Formula; Symmetry; System; Method; Remark; Total spin magnetic moment of the cell [Bohr magnetons]; Maximum local spin moment [Bohr magnetons]
Ag3Cu3P2S8; P1; Hg substituting for Cu (site 2 of 3), 1 in 6; GGA-PBEsol; doubtful: the moment doesn't fit the electron count, so bands are partly filled on this k-mesh; 0.876; 0.120